Simulation summary

According to r²SCAN, interstitial As (As_i) in monoclinic ZrO2 [P2_1/c, monoclinic] has an arsenic Bader net charge at a total defect charge of +5 of 2.76 e, an arsenic Bader net charge at a total defect charge of +3 of 1.85 e, an arsenic Bader net charge at a total defect charge of +1 of 0.72 e, an arsenic Bader net charge at a total defect charge of -1 of -0.26 e and an arsenic Bader net charge at a total defect charge of -3 of -1.12 e.
At the RPBE level, Si [Fd-3m, cubic] (uniaxial deformation normal to the (111) planes, Poisson effect suppressed) shows a tensile stress (true) at 1.2% extension of 2.16 GPa, a tensile stress (true) at 3% extension of 5.19 GPa, a tensile stress (true) at 6% extension of 9.64 GPa, a tensile stress (true) at 9% extension of 13.2 GPa, a tensile stress (true) at 12% extension of 15.9 GPa and a tensile stress (true) at 15% extension of 17.6 GPa.
According to PBEsol, the band of the antisymmetric Si-O stretch of O bonded to two Si (the 2nd highest in wavenumber of 3 such; one mode per cell) on trimethylsilylated amorphous SiO2 (2.1 OSiMe3 nm⁻², 2.1 OH nm⁻²) (cell covering 1.5 square nanometres) (remark: not checked against measurements; one small patch, and a learned potential made the glass) has an IIR per cell (E ⊥ surface) of 190 km/mol.
At the r²SCAN level, vacancy-compensated Lu-doped Pca2₁ Hf0.5Zr0.5O2, Lu on 6.25% of cation sites and vacancies on 1.56% of O sites ((001) film, in-plane biaxial strain 0%, a single quasi-random Hf15Zr15Lu2O63 configuration) (remark: not checked against measurements) shows an a of 5.272 Å, a unit-cell dimension along the b axis of 5.062 Å and a lattice constant c of 5.101 Å.
At the r2SCAN+rVV10 level, the reaction Si-H + HF → Si-F + H2 of one molecule with one Si-H bond in hydrogenated amorphous silicon carbonitride (SiCN:H) with 21% H (modelled as Si46N32C26H28) (at one 1.49 Å bond picked as typical, with the attacked Si bonded to H at 1.49, N at 1.81, C at 1.94 and C at 2.13 Å, and the leaving H to 1 Si) (remark: the glass is a bond-switching model; this glass's gap and easiest reactions may be those of defects) shows a ΔZPE of the pre-reaction complex (vs. free molecule + bare glass) of 0.00 eV, a ΔZPE‡ relative to the separated gas molecule and glass host of -0.04 eV and a ZPE-corrected minus uncorrected reaction energy (relative to the free gas and the empty glass, by-product released to the gas phase) of -0.14 eV.
According to LAK on r2SCAN geometries, an O atom (neighbours Ga at 1.79 Å (which has 3 O), Zn at 2.01 Å (4 O), In at 2.16 Å (6 O); 3.21 Å from the defect) at an O vacancy (charge +1; the missing O was bonded to 2 In, 1 Ga and 1 Zn; nearest metals Ga at 2.1 Å, In at 2.2 Å, In at 2.5 Å, Zn at 2.5 Å and In at 3.5 Å) in non-crystalline In–Ga–Zn oxide with [In]:[Ga]:[Zn] = 5:1:3 (remark: a learned potential made the glass; the structure isn't a minimum in HSE06; it may ionize in a larger cell; this form is never the stable one in HSE06) has a l = 0 component of the spin population in the atom's PAW augmentation sphere of 0.003 electrons and an atomic p spin population (PAW sphere) of 0.040 electrons.
According to HSE06, freestanding 1T-HfSe2 monolayer with one Ni adatom (remark: depends on the cell's size; the same atoms are lower as another defect; such values missed their lab check) has a (+2/+1) defect level above the top of the valence band of -0.39 eV, a (+2/+1) defect level below the bottom of the conduction band of 1.76 eV and a vacuum-referenced (+2/+1) charge transition level of -6.53 eV.
At the r2SCAN+rVV10//rev-vdW-DF2 level, the dissociation of adsorbed CH3CH(CH2)O into adsorbed CH3CH(CH)O and H on Si/Ti-terminated C54 TiSi2(131) (a < b < c setting) (remark: not checked against measurements) shows an energy change of the surface reaction, each species adsorbed on its own of 0.45 eV.
According to PBE0-D3(BJ)//ωB97X-D3(BJ), the gas-phase dissociation SnMe3(iPr) → SnMe2(iPr) + CH3 (remark: not checked against measurements) has a ΔE_diss(0 K) of 2.88 eV.
At the PBEsol level, wurtzite Al0.67Sc0.33N with 16.7% In on the cation sublattice (zero external stress, single Al24Sc16In8N48 SQS cell, concerted ferroelectric switching via layered hexagonal geometry) (remark: the same calculation in r2SCAN+rVV10 missed its lab check; real films switch at far lower fields) shows a homogeneous-switching coercive field from the path's steepest slope, forward of 12.4 MV/cm and an intrinsic coercive field from the maximum slope of the switching path, backward of 12.8 MV/cm.
At the optB86b-vdW level, SnSe2 on HfSe2 (antiparallel heterobilayer, AbC BaC stacking) (stacking listed bottom to top, anions in uppercase, layers strained to a common in-plane lattice constant) (remark: not checked against measurements) shows a VBM relative to the vacuum level above of -5.818 eV and a conduction band minimum relative to the top vacuum level of -5.357 eV.
At the harmonic transition-state theory on rev-vdW-DF2 level, the reaction CH3CH(CH)NC(CH3)N* + O* → CH3CH(C)NC(CH3)N* + OH* on the Co(0001) surface (remark: this method missed its lab check on barriers) shows a log10 of the forward reaction rate per site in s⁻¹ at unit coverages and 200 °C of 0.0, a log10 of the forward reaction rate per site in s⁻¹ at unit coverages and 300 °C of 2.3, a log10 of the forward reaction rate per site in s⁻¹ at unit coverages and 400 °C of 4.0 and a lg(k_rev/s⁻¹) at 300 °C, site-normalised, unit coverages of 3.0.
According to r2SCAN + Boltzmann transport with a constant relaxation time, the lutetium cobalt carbide LuCoC2 [Amm2, orthorhombic] (r2SCAN-relaxed structure, a < b < c) (remark: this method missed its lab check on Hall coefficients for a constant mean free path; a component's sign depends on the scattering that is assumed; so anisotropic that a polycrystal's value can lie far from the mean) has an ordinary Hall effect (OHE) coefficient in a weak a-axis magnetic field at 295 K (negative for electrons) of 5.93 ×10⁻¹⁰ m³/C, an ordinary RH at 295 K (H ∥ b, low-field limit, negative if electron-like) of -0.437 ×10⁻¹⁰ m³/C, a low-field ordinary Hall coeff. (295 K, B ∥ c, n-type negative) of -4.91 ×10⁻¹⁰ m³/C and an ordinary Hall coefficient R0 in the weak-field limit at 295 K, averaged over directions (negative for electron-like carriers) of 0.192 ×10⁻¹⁰ m³/C.
According to rev-vdW-DF2, an ordered monolayer of the carboxylic acid C5H10O2 (R-COOH → RCOO* + H*, R = butyl, H* on a surface anion) on bare monoclinic WO3(001) substrate (areal density 1.84 nm⁻², 1-molecule supercell) (remark: this kind of calculation missed its lab check; such tilts were far too large; protons moved, so the layer isn't quite the equation's product) has a chain tilt θt away from the perpendicular to the surface of 86 degrees.
At the optB88-vdW//rev-vdW-DF2 level, the reaction Rh(Cp)* + O* → Rh(cyclo[CCHCHCHCH])* + OH* on Rh(111) (remark: this method puts whole depositions too far uphill) shows an energy change of the surface reaction, each species adsorbed on its own of 0.33 eV.
At the r²SCAN level, an O atom (bonded to 1 In and 3 Zn; 2.86 Å from the defect) at an O vacancy (charge 0; the missing O was bonded to 2 In and 2 Zn; nearest metals In at 2.0 Å, Zn at 2.0 Å, Zn at 2.1 Å, In at 2.4 Å and Zn at 3.4 Å) in amorphous InZnO_x (In/Zn = 1/2) (remark: not checked against measurements; a learned potential made the glass; it may ionize in a larger cell; with the core hole its sign may differ) shows an O 1s BE shift (initial state only) vs. mean O BE of the defect-free film of -0.20 eV and a defect-induced initial-state shift in the O 1s binding energy of the same atom of 0.15 eV.